First-principles data

polar orthorhombic (Pca21) ZrO2 with Sc on 3.12% of the cation sites and V on 3.12% of the cation sites, stress-free, one quasi-random Zr30ScVO64 cell, uniform polarization reversal with the polar and spacer layers swapping roles | LDA (remark: the same calculation in r2SCAN+rVV10 missed its lab check; real films switch at far lower fields) | intrinsic coercive field from the path's steepest slope (forward) 8.8 MV/cm | intrinsic coercive field from the path's steepest slope (backward) 8.8 MV/cm
anion-doped polar o-Hf0.5Zr0.5O2 with 3.12% of the anion sites occupied by N and 1.56% of the O sites vacant as charge compensation, (001)-oriented film at -2% epitaxial strain, biaxial, one Hf16Zr16O61N2 special quasirandom structure, uniform switching in which polar layers become spacers and vice versa | r2SCAN+rVV10 (remark: this method missed its lab check; real films switch at far lower fields) | intrinsic coercive field from the path's steepest slope (forward) 12.4 MV/cm | intrinsic coercive field from the path's steepest slope (backward) 9.0 MV/cm
polar orthorhombic ZrO2 (space group Pca2_1) with 6.25% of the cations replaced by Sc and 3.12% by Mo, stress-free, one Zr29Sc2MoO64 SQS, homogeneous ferroelectric reversal, oxygen shifting across the cation planes via the Pbcm phase | LDA (remark: the same calculation in r2SCAN+rVV10 missed its lab check; real films switch at far lower fields) | intrinsic coercive field from the path's steepest slope (forward) 14.5 MV/cm | intrinsic coercive field from the path's steepest slope (backward) 14.5 MV/cm
polar orthorhombic (Pca21) ZrO2 with Nd on 6.25% of the cation sites and compensating vacancies on 1.56% of the O sites, (111) film at +2% biaxial strain, one quasi-random Zr30Nd2O63 cell, uniform polarization reversal with oxygen crossing the cation planes, through Pbcm | LDA (remark: the same calculation in r2SCAN+rVV10 missed its lab check; real films switch at far lower fields) | intrinsic coercive field from the path's steepest slope (forward) 17.5 MV/cm | intrinsic coercive field from the path's steepest slope (backward) 16.2 MV/cm
polar orthorhombic (Pca21) Hf0.75Zr0.25O2 with Y on 12.5% of the cation sites and compensating vacancies on 3.12% of the O sites, stress-free, one quasi-random Hf21Zr7Y4O62 cell, uniform polarization reversal with the polar and spacer layers swapping roles | LDA (remark: the same calculation in r2SCAN+rVV10 missed its lab check; real films switch at far lower fields) | intrinsic coercive field from the path's steepest slope (forward) 7.3 MV/cm | intrinsic coercive field from the path's steepest slope (backward) 3.8 MV/cm
HfO2:Y (Pca2₁, 12.5% cation-site substitution, 3.12% of O sites vacant for charge balance), (001) layer under equibiaxial strain of -2%, one Hf28Y4O62 special quasi-random cell, domain-wall-free switching through Pbcm with oxygen displaced across the cation layers | r2SCAN (remark: the same calculation in r2SCAN+rVV10 missed its lab check; real films switch at far lower fields) | intrinsic coercive field from the path's steepest slope (forward) 22.6 MV/cm | intrinsic coercive field from the path's steepest slope (backward) 18.6 MV/cm
wurtzite GaN co-doped with Zn (12.5% of cation sites) and W (4.17% of cation sites), stress-free, single Ga40Zn6W2N48 special quasirandom structure, collective polarization reversal through the hexagonal-BN-like intermediate | LDA (remark: the same calculation in r2SCAN+rVV10 missed its lab check; real films switch at far lower fields) | intrinsic coercive field from the path's steepest slope (forward) 30.5 MV/cm | intrinsic coercive field from the path's steepest slope (backward) 31.0 MV/cm
ZrO2:Er (Pca2₁, 6.25% cation-site substitution, 1.56% of O sites vacant for charge balance), (001) layer under equibiaxial strain of +2%, one Zr30Er2O63 special quasi-random cell, domain-wall-free switching through Pbcm with oxygen displaced across the cation layers | PBEsol (remark: the same calculation in r2SCAN+rVV10 missed its lab check; real films switch at far lower fields) | intrinsic coercive field from the path's steepest slope (forward) 15.2 MV/cm | intrinsic coercive field from the path's steepest slope (backward) 14.4 MV/cm
wurtzite AlN co-doped with Zn (8.33% of cation sites) and Sn (8.33% of cation sites), stress-free, single Al40Zn4Sn4N48 special quasirandom structure, collective polarization reversal through the hexagonal-BN-like intermediate | LDA (remark: the same calculation in r2SCAN+rVV10 missed its lab check; real films switch at far lower fields) | intrinsic coercive field from the path's steepest slope (forward) 27.3 MV/cm | intrinsic coercive field from the path's steepest slope (backward) 27.4 MV/cm
wurtzite GaN co-doped with Mg (8.33% of cation sites) and Zr (8.33% of cation sites), (0001) film, +2% biaxial strain, Ga40Mg4Zr4N48 SQS cell, homogeneous polarization switching via the h-BN-like structure | r2SCAN (remark: the same calculation in r2SCAN+rVV10 missed its lab check; real films switch at far lower fields) | intrinsic coercive field from the path's steepest slope (forward) 28.4 MV/cm | intrinsic coercive field from the path's steepest slope (backward) 28.2 MV/cm
polar orthorhombic Hf0.5Zr0.5O2 (space group Pca2_1) with 6.25% of the cations replaced by La and 6.25% by Ta, (001) layer under equibiaxial strain of -2%, one Hf14Zr14La2Ta2O64 special quasi-random cell, domain-wall-free switching through Pbcm with oxygen displaced across the cation layers | LDA (remark: the same calculation in r2SCAN+rVV10 missed its lab check; real films switch at far lower fields) | intrinsic coercive field from the path's steepest slope (forward) 17.6 MV/cm | intrinsic coercive field from the path's steepest slope (backward) 16.7 MV/cm
ZrO2:Be (Pca2₁, 3.12% cation-site substitution, 1.56% of O sites vacant for charge balance), ε = 0% (biaxial), (111) film, Zr31BeO63 SQS supercell, uniform P reversal along the tetragonal-mediated path | r2SCAN (remark: the same calculation in r2SCAN+rVV10 missed its lab check; real films switch at far lower fields) | intrinsic coercive field from the path's steepest slope (forward) 8.4 MV/cm | intrinsic coercive field from the path's steepest slope (backward) 17.8 MV/cm
Gd-substituted wurtzite GaN (33.3% cation-site substitution), (0001) film, +1% biaxial strain, Ga32Gd16N48 SQS cell, homogeneous polarization switching via the h-BN-like structure | r2SCAN+rVV10 (remark: this method missed its lab check; real films switch at far lower fields) | intrinsic coercive field from the path's steepest slope (forward) 28.0 MV/cm | intrinsic coercive field from the path's steepest slope (backward) 28.5 MV/cm
polar orthorhombic ZrO2 (space group Pca2_1) with 6.25% of the cations replaced by La and 6.25% by Nb, ε = -2% (biaxial), (001) film, Zr28La2Nb2O64 SQS supercell, uniform P reversal along the tetragonal-mediated path | LDA (remark: the same calculation in r2SCAN+rVV10 missed its lab check; real films switch at far lower fields) | intrinsic coercive field from the path's steepest slope (forward) 7.3 MV/cm | intrinsic coercive field from the path's steepest slope (backward) 8.1 MV/cm
Hf0.75Zr0.25O2:Mg (Pca2₁, 3.12% cation-site substitution, 1.56% of O sites vacant for charge balance), stress-free, one Hf23Zr8MgO63 SQS, homogeneous ferroelectric reversal, oxygen shifting across the cation planes via the Pbcm phase | LDA (remark: the same calculation in r2SCAN+rVV10 missed its lab check; real films switch at far lower fields) | intrinsic coercive field from the path's steepest slope (forward) 17.0 MV/cm | intrinsic coercive field from the path's steepest slope (backward) 17.3 MV/cm
polar orthorhombic (Pca21) HfO2 with La on 6.25% of the cation sites and compensating vacancies on 1.56% of the O sites, (001) film at -1% biaxial strain, one quasi-random Hf30La2O63 cell, uniform polarization reversal with oxygen crossing the cation planes, through Pbcm | r2SCAN (remark: the same calculation in r2SCAN+rVV10 missed its lab check; real films switch at far lower fields) | intrinsic coercive field from the path's steepest slope (forward) 18.9 MV/cm | intrinsic coercive field from the path's steepest slope (backward) 18.0 MV/cm